substitutional fluorine impurity (F_O) in low-density (5.24 g cm⁻³) amorphous InGaZnO₄, at an O site originally bonded to Ga at 1.86 Å, Ga at 1.90 Å, Zn at 2.03 Å, Zn at 2.27 Å | HSE06 (relaxed in HSE06) (remark: a learned potential made the glass; not checked against measurements; one site in one model) | reaction energy of filling the O vacancy (negative if favourable) (from ½F2, charge 0 when empty and +1 when filled, Fermi level at the conduction band minimum) -4.23 eV | reaction energy of filling the O vacancy (negative if favourable) (from ½F2, charge +2 when empty and +1 when filled, Fermi level at the conduction band minimum) -3.91 eV